DFT results

compound & symmetry & theory & remark & highest polar longitudinal optical phonon frequency [cm-1] \\
\hline
ZnCe$_{2}$BaS$_{5}$ & I4/mcm, #140 & r²SCAN and HSE06 & - & 392 \\
Ca3ReO6 & P21/c & PBEsol+U & - & 727 \\
Mo$_{2}$TeS$_{3}$ & P3m1, #156 & r²SCAN and r²SCAN+rVV10 & - & 457 \\
Ba$_{2}$SeO$_{5}$ & I4mm, #107 & DFT-r2SCAN & - & 830 \\
grossite CA2 & - & DFT-r2SCAN & - & 1021 \\
Mg$_{5}$Te$_{4}$S & I$\bar{4}$m2, #119 & r²SCAN and r²SCAN+rVV10 & - & 336 \\
MnSb2N4H8S4 & C2/c & r²SCAN+rVV10 and PBEsol+U & - & 3427 \\
BaY2S4 & Cmcm & r²SCAN and r²SCAN+rVV10 & - & 365 \\
Cr$_{5}$RbS$_{8}$ & C2/m, #12 & r²SCAN and HSE06 & - & 396 \\
Sn$_{3}$MgCu$_{2}$S$_{8}$ & R$\bar{3}$m, #166 & DFT-r2SCAN & - & 364 \\
YPb$_{2}$SbO$_{6}$ & C2/c, #15 & DFT-r2SCAN & - & 718 \\
F1 O4 Rb1 S1 & P1̄, triclinic & DFT-r2SCAN & - & 1338 \\
hexagonal samarium orthophosphate & - & DFT-r2SCAN & - & 1163 \\
Ho3CuGeS7 & P63 & DFT-r2SCAN & - & 435 \\
NiMgF$_{4}$ & I4$_{1}$md, #109 & r²SCAN+U and HSE06 & - & 590 \\
K$_{3}$VO$_{8}$C & Cm, #8 & DFT-r2SCAN & - & 1628 \\
Ca4RhO6 & R-3c & PBEsol+U & - & 598 \\
Rb$_{2}$CrCl$_{5}$·H$_{2}$O & Pnma, #62 & r²SCAN+U and HSE06 & - & 3546 \\
CrGeSe$_{3}$ & R$\bar{3}$, #148 & r²SCAN+rVV10 and HSE06 & - & 300 \\
La2MgRhO6 & P21/c & PBEsol+U & - & 656 \\
VAgK$_{2}$S$_{4}$ & Fddd, #70 & r²SCAN and r²SCAN+rVV10 & has imaginary modes & 483 \\
zircon lutetium orthovanadate & - & DFT-r2SCAN & - & 972 \\
LaRhO3 & Pnma & DFT-r2SCAN & - & 609 \\
SrBi2O4 & C2/m & r²SCAN and r²SCAN+rVV10 & - & 688 \\
LiDyO2 & P21/c & DFT-r2SCAN & - & 709 \\
AgVS$_{2}$O$_{8}$ & R$\bar{3}$, #148 & r²SCAN+U and HSE06 & - & 1267 \\
Al$_{2}$MgTe$_{4}$ & I$\bar{4}$, #82 & r²SCAN and r²SCAN+rVV10 & - & 345 \\
Sr$_{4}$TeS$_{3}$ & R$\bar{3}$m, #166 & r²SCAN and r²SCAN+rVV10 & - & 275 \\
Mo$_{2}$CuBiO$_{8}$ & P1, #1 & DFT-r2SCAN & - & 870 \\
Sr4Ni3O9 & P321 & r²SCAN+U and HSE06 & - & 683 \\
Mn$_{2}$La$_{2}$O$_{3}$Se$_{2}$ & I4/mmm, #139 & r²SCAN and PBEsol+U & - & 525 \\
LaAlB$_{2}$O$_{6}$ & R$\bar{3}$, #148 & DFT-r2SCAN & - & 1401 \\